Compound & Symmetry & System & measured & Theory & Remark & Result \\
\hline
CoAu5Al2Bi2 & P3m1 & on the lattice of CoAu5In2Bi2 & - & WC & doubtful & D(E) averaged from about 0.2 eV below to about 0.2 eV above E$_F$ 0.476 states/eV per atom \\
BaFeRhO6 & P312 & at 4.5 GPa & - & BLYP & doubtful & D(E) averaged from about 0.2 eV below to about 0.2 eV above E$_F$ 0.253 states/eV per atom; spin polarisation of the electronic states near the Fermi level 45.99 %; maximum site-projected spin moment 1.904 μ_B \\
TaS2 & R-3m & +2% uniaxial strain along [0001], other dimensions held & - & DFT (LDA) & - & D(E) averaged from about 0.2 eV below to about 0.2 eV above E$_F$ 0.539 states/eV per atom \\
CoNiCu3Al5 & Cm & - & - & DFT (r2SCAN) & - & D(E) averaged from about 0.2 eV below to about 0.2 eV above E$_F$ 0.344 states/eV per atom \\
WAlO$_4$ & #65 & under uniaxial strain of +1.5% in the [010] direction & - & r2SCAN+SOC & - & D(E) averaged from about 0.2 eV below to about 0.2 eV above E$_F$ 0.172 states/eV per atom \\
Y$_2$FeMoCSi$_2$ & #8 & - & - & DFT-PBEsol & - & D(E) averaged from about 0.2 eV below to about 0.2 eV above E$_F$ 0.653 states/eV per atom \\
Ti$_3$ZrNb$_2$GeSi$_2$ & #38 & - & - & DFT-PBEsol & - & D(E) averaged from about 0.2 eV below to about 0.2 eV above E$_F$ 0.420 states/eV per atom \\
Zr3Ti3Ga2 & P-6m2 & on the lattice of Zr3Ti3Sn2 & - & DFT (LDA) & doubtful: the average over energy may be far from the value at the Fermi level itself, and can even change the other way & D(E) averaged from about 0.2 eV below to about 0.2 eV above E$_F$ 1.023 states/eV per atom \\
NiRuCu$_3$ & #44 & - & - & r2SCAN+rVV10 & - & D(E) averaged from about 0.2 eV below to about 0.2 eV above E$_F$ 0.859 states/eV per atom \\
BaPtIrGe$_2$ & #119 & - & - & optB88-vdW & - & D(E) averaged from about 0.2 eV below to about 0.2 eV above E$_F$ 0.440 states/eV per atom \\
VMo8 & I4/mmm & +2.4% biaxial strain in the (001) plane, other dimensions held & - & BEEF-vdW & - & D(E) averaged from about 0.2 eV below to about 0.2 eV above E$_F$ 0.604 states/eV per atom; strain energy per atom 30.71 meV per atom; avg. in-plane stress (+ = tension) 12.53 GPa \\
Mo$_3$Al$_4$ & #139 & - & - & DFT-PBEsol & - & D(E) averaged from about 0.2 eV below to about 0.2 eV above E$_F$ 0.678 states/eV per atom; G$_{Hill}$ 72.10 GPa; Young's modulus (Voigt–Reuss–Hill average) 188.4 GPa; single-crystal elastic constant C11 210.3 GPa; single-crystal elastic constant C12 161.4 GPa; single-crystal elastic constant C13 118.5 GPa \\
Ta4AuHgC2 & P-6m2 & on the lattice of Hf4AuHgC2 & - & MS-B86bl & - & D(E) averaged from about 0.2 eV below to about 0.2 eV above E$_F$ 0.399 states/eV per atom \\
SrAgAl & #189 & constrained to the SrAgIn lattice & - & r2SCAN+SOC & - & D(E) averaged from about 0.2 eV below to about 0.2 eV above E$_F$ 0.555 states/eV per atom \\
MnS & P63mc & on the lattice of MgS & unstrained MnS (wurtzite, P63mc): ordered moment = 5 μB (for Mn) & DFT (LDA) & - & D(E) averaged from about 0.2 eV below to about 0.2 eV above E$_F$ 0.490 states/eV per atom; mean Fermi velocity ⟨v$_F$⟩ 1.620 10⁵ m/s; spin polarisation of the electronic states near the Fermi level -50.80 %; maximum site-projected spin moment 4.179 μ_B \\
Pt$_2$Pd$_3$Si$_4$ & #156 & at 2.5 GPa & - & hybrid DFT (HSE06) & - & D(E) averaged from about 0.2 eV below to about 0.2 eV above E$_F$ 0.276 states/eV per atom \\